First-principles data

rhombohedral Na2ScGaBr6 in No. 146 / r²SCAN+rVV10 / energy above hull: 64 meV/atom / cohesive energy: 3.41 eV/atom / density: 3.60 g/cm³